Calculated properties

Task: estimate the r²SCAN result for W2Ru5Ir (Amm2).
Answer: wavelength of the dip in reflectivity 690 nm and reflectance at the local minimum of the reflection spectrum 58 %

Q: What does r²SCAN give for ordered Ba₀.₅Ca₀.₅B₆ (#225)?
A: The main component Vzz of the EFG tensor at Ba is 0.00 ×10²¹ V/m², the main component Vzz of the EFG tensor at Ca is 0.00 ×10²¹ V/m², the main component Vzz of the EFG tensor at B is -1.07 ×10²¹ V/m², the boron electric field gradient (EFG) asymmetry parameter is 0.07, the B NQCC (absolute value) is 1.05 MHz and the highest nuclear quadrupole resonance frequency of boron is 0.526 MHz.